Computed values

Cs2Ge2Se5 (No. 15) | r²SCAN+rVV10 | computed Kane parameter E_p for the transition across the lowest direct bandgap: 0.00 eV
LiPb2InS4 (No. 12) | r²SCAN+rVV10 | cell volume per atom: 22.6 A^3/atom
Ca(ClO2)2 (P-1) | r²SCAN+rVV10 | net spin moment: 0.00 μB/atom
Rb4Ga4SiBr12 (No. 146) | r²SCAN+rVV10 | formation enthalpy: -1.26 eV atom⁻¹
KNa2Ni2N2 (No. 71) | r²SCAN+rVV10 | net spin moment: 0.00 μB/atom
K3Ba3AsP2 (No. 189) | r²SCAN | formation enthalpy: -0.86 eV atom⁻¹
CsCd5Tl4 (No. 183) | LDA | mass per unit volume: 8.80 g/cm3 | DOS(E_F): 0.46 per eV per atom
Y2CI2 (No. 164) | HSE | computed band-gap energy: 1.15 eV
Cs3BO3 (No. 55) | HSE | computed band-gap energy: 4.03 eV
CsW3O9 (No. 191) | r²SCAN | mass per unit volume: 7.58 g/cm3 | signed distance to the hull of all other phases (positive above): -13 meV per atom | cohesive energy of the solid: 6.25 eV atom⁻¹ | DOS(E_F): 0.11 per eV per atom
Ta3O7F (Pmmn) | r²SCAN+rVV10 | signed distance to the hull of all other phases (positive above): -18 meV per atom
PbS (No. 71) | r²SCAN | net spin moment: 0.00 μB/atom
AgHgSBr (No. 51) | r²SCAN+D4 | formation enthalpy: -0.37 eV atom⁻¹
K2TaSbO6 (No. 195) | r²SCAN | mass per unit volume: 5.26 g/cm3 | signed distance to the hull of all other phases (positive above): 33 meV per atom | cohesive energy of the solid: 5.25 eV atom⁻¹
YTiVO6 (No. 14) | r²SCAN | cell volume per atom: 11.0 A^3/atom
ScTiTaO6 (No. 12) | r²SCAN, of the electrons alone, at long wavelengths | optical index n: 2.325 | birefringence: 0.162
KBCl4 (No. 62) | r²SCAN | mass per unit volume: 2.10 g/cm3 | signed distance to the hull of all other phases (positive above): -39 meV per atom | cohesive energy of the solid: 3.57 eV atom⁻¹
K2TiO2S (No. 15) | HSE | cell volume per atom: 19.6 A^3/atom
Pt8Si (Cmmm) | GGA-PBEsol | mass per unit volume: 19.34 g/cm3 | DOS(E_F): 1.25 per eV per atom
Mg5Ag3Sb (No. 193) | r²SCAN | net spin moment: 0.00 μB/atom
half-Heusler HfIrSb (F-43m) | r²SCAN | static k value: 20.1
K2LiGaBi2 (No. 72) | r²SCAN+rVV10 | cell volume per atom: 31.3 A^3/atom
La2CeO4Se (P4/mmm) | r²SCAN | cell volume per atom: 17.8 A^3/atom
Na2InNbS4 (No. 121) | r²SCAN+rVV10 | formation enthalpy: -1.06 eV atom⁻¹